Simulation summary

* monoclinic HfO2, palladium on the hafnium site (Pd_{Hf}), in its lowest form at each charge: r2SCAN meta-GGA (remark: not checked against measurements) relaxation volume of the defect with charge -2, electron chemical potential at the VBM 5.8 Å^3, relaxation volume for q = -2, EF at the CBM 4.1 Å^3, ∂E^f/∂ε_biax, (001) plane, tensile ε > 0, q = -2, EF = VBM -189 meV/%, first derivative of the defect formation energy with respect to tensile strain, [100] uniaxial stress, q = -2, Fermi level pinned at the top of the valence band -83 meV/%
* reaction Ti(cyclo[CCHCHCHCH])* → Ti* + cyclo[CCHCHCHCH]* on Si-terminated C54-TiSi2(111): rev-vdW-DF2 (remark: this method missed its lab check) energy barrier for the surface reaction from the adsorbed initial state 2.37 eV
* PSG with a cation fraction P/(P + Si) of 1/9 (model Si32P4O74), reaction P-O + HCl → P-Cl + H-O of one molecule with one P-O bond, at one 1.57 Å bond picked as typical, with the attacked P bonded to 4 O, and the leaving O to 1 P and 1 Si at an angle of 122° to the bond: r2SCAN+rVV10 (remark: not checked against measurements; the glass is a bond-switching model) energy of the molecular precursor state relative to the gas-phase molecule plus the empty glass -0.47 eV
* zinc blende AlAs (F-43m, #216), zinc in an interstitial position (Zn_{i}), charge +2, no free-carrier scattering, 1e20 defects/cm³: PBEsol (partly with r2SCAN force constants) + T-matrix and Boltzmann transport (remark: the same calculation in r2SCAN missed its lab check on dopants that give free carriers; the defect's scattering is probably a little low) relative decrease in lattice thermal conductivity κL at room temperature 54 %, increase in inverse thermal conductivity at room temperature 16 m K/kW
* Co (P63/mmc), Ag on Co's site at the basal ⟨a⟩ edge dislocation, Burgers vector 1/3⟨11-20⟩, line along ⟨1-100⟩, glide plane (0001), one defect per 8.7 Å of line: RPBE shortest interatomic distance to Ag at the core 2.55 angstrom, Löwdin charge on Ag at the dislocation core 0.32 e, Hirshfeld μ(Ag), core site 0.01 μB, distance of the lowest-energy site from the dislocation core centre 3.1 angstrom, excess Voronoi volume of its most stable site in the clean dislocation core 6.3 %
* cubic TiN (Fm-3m, #225), step running along the [011] direction on the (100) facet, unreconstructed, one layer high, from the vicinal (5 -1 1) surface with terraces 7.4 Å wide, second lowest-energy edge termination in PBEsol at midway chemical potentials, whose least coordinated atom is Ti with 3 neighbours, with 0.5 fewer N atoms per period than the crystal and its terraces would have: r2SCAN+rVV10 on rescaled PBEsol geometries (remark: this method missed its lab check; a single point with large forces left, so relaxing it would change the energy; run without spin, though a magnetic state lies lower) step energy per repeat unit at the midpoint of the pure-element chemical potential limits 1489 meV, step line energy at the midpoint of the chemical potential range bounded by the pure elements 497.3 meV/Å, step energy per repeat unit under Ti-rich conditions (Δμ_Ti = 0 relative to elemental Ti) 466 meV, step energy per repeat unit under N-rich conditions (Δμ_N = 0 relative to elemental N) 2512 meV
* rock-salt TaN(001) barrier layer of 4 atomic planes between fcc Ir(111) leads, listed from the bottom up, matched at 15:10:15 surface cells, strained by up to 1.5%, each crystal's close-packed rows turned from the last one's by 4° then 4°, the two leads twinned: r2SCAN meta-GGA (remark: an idealized interface) interlayer spacing between the lower Ir and the TaN 2.57 angstrom, nearest-neighbor Ir-N distance (shortest) across the lower TaN/Ir interface 2.92 angstrom, nearest-neighbor Ir-Ta distance (shortest) across the lower TaN/Ir interface 2.38 angstrom
* pair of neutral Sc and Sb atoms in vacuum, lowest electronic state found, head-on collision, by centre-of-mass energy: scalar-relativistic r2SCAN (remark: not checked against measurements) distance of closest approach at 1000 eV 0.607 angstrom, distance of closest approach at 3000 eV 0.4177 angstrom
* bare Mo(110) surface, etch step CF4(g) → CF3 (on 3 Mo) + F (on 3 Mo) (CF4 breaking its C-F bond), 1.12 nm² cell: transition-state theory on r2SCAN+rVV10 (remark: not checked against measurements) log10 of the pseudo-first-order rate constant in s⁻¹ per free site, from the gas at 1 Torr and 25 °C -13.0, log10 of the pseudo-first-order rate constant in s⁻¹ per free site, from the gas at 1 Torr and 250 °C -5.8, log10 of the pseudo-first-order rate constant in s⁻¹ per free site, from the gas at 1 Torr and 600 °C -1.8, log10 of the surface reaction rate constant in s⁻¹ at 25 °C, from the adsorbed state -6.1, log10 of the surface reaction rate constant in s⁻¹ at 250 °C, from the adsorbed state 2.1
* NiSi (Pnma), MnP-type structure, axes b < a < c, in shear on (101) along [010], other stresses relaxed: r2SCAN meta-GGA elastic strain energy per atom at a shear strain of 1.4% 0.9 meV atom⁻¹, elastic strain energy per atom at a shear strain of 3.5% 5.9 meV atom⁻¹, elastic strain energy per atom at a shear strain of 7% 23.4 meV atom⁻¹, elastic strain energy per atom at a shear strain of 8.8% 36.2 meV atom⁻¹, elastic strain energy per atom at a shear strain of 10.5% 51.2 meV atom⁻¹, elastic strain energy per atom at a shear strain of 11.4% 59.6 meV atom⁻¹
* near-interfacial V_O in model 2 of an amorphous SiO2/InGaZnO4 bilayer, both layers amorphous, 1.7 Å into the amorphous SiO2 from interface 1, at a site bonded to 2 Si: HISS (remark: one site in one model; shallow levels aren't counted; includes a wider rearrangement of the stack) stable charge state at the VBM of amorphous InGaZnO4 2 e, stable defect charge for the Fermi level at the bottom of the conduction band of amorphous InGaZnO4 0.00 e
* amorphous Ga-Zn oxide (Ga:Zn = 5:1), Ga atom (bonded to 5 O at 1.89 to 1.95 Å), defect-free, quenched sample 1: r2SCAN with semicore states (remark: such values missed their lab check; a learned potential made the glass) NQCC C_Q for Ga-71 16.7 MHz
* pristine W(110), surface W atom (bonded to H and 10 W, and to Mo of the adsorbate; level with the adsorbate-free surface's top heavy atom) beside reacted Mo(NMe2)4 (split into C8H22MoN4 (on W) and 2 × H (on W)), coverage 0.88 per nm²: r2SCAN on r2SCAN+rVV10 geometries (remark: other products may be lower) Bader effective charge of tungsten in the ground state 0.16 e, Bader charge on core-ionised W, counting the hole's positive charge -0.48 e
* SiClI2* → SiI2* + Cl* on the Si-terminated (10-11) surface of hexagonal MoSi2: harmonic transition-state theory on rev-vdW-DF2 (remark: this method missed its lab check on barriers; the surface itself rearranges) log10 of the forward rate constant in s⁻¹ at 200 °C 7.3, log10 of the forward rate constant in s⁻¹ at 300 °C 8.3, log10 of the forward rate constant in s⁻¹ at 400 °C 8.9, log10 of the reverse rate coefficient in s⁻¹ per surface site at 300 °C, for unit coverages of the reacting species 2.0
* the reaction CH2CHCHCCHCH* → CHCHCCHCH* + CH2* on Cu(111): harmonic transition-state theory on RPBE//rev-vdW-DF2 (remark: the saddle has no imaginary mode on a rigid slab) log10 of the forward rate constant in s⁻¹ at 200 °C -3.2, log10 of the forward rate constant in s⁻¹ at 300 °C -0.3, log10 of the forward rate constant in s⁻¹ at 400 °C 1.7, log10 of the reverse rate coefficient in s⁻¹ per surface site at 300 °C, for unit coverages of the reacting species 10.6
* In-Ga-Zn oxide (amorphous, 1:3:6 metal atomic ratio), O atom (bonded to 2 Ga and 1 Zn; 3.81 Å from the defect) at an O vacancy holding one H (charge -1; as H on metal; the missing O was bonded to 2 Ga and 2 Zn; nearest metals Ga at 1.3 Å, Zn at 1.8 Å, Zn at 2.0 Å, Zn at 3.1 Å and Ga at 3.6 Å): r2SCAN meta-GGA (remark: not checked against measurements; a learned potential made the glass; metals trap two of the electrons, and in HSE06 such forms are almost never as stable as charge +1; includes a lasting rearrangement of the glass; without the cell's charged background, about 0.2 eV higher per unit of positive charge; with the core hole its sign may differ) initial-state O 1s core-level binding energy shift relative to the O average in the defect-free film -0.04 eV, initial-state contribution to the O 1s binding energy shift, referenced to the same atom with no defect present -0.09 eV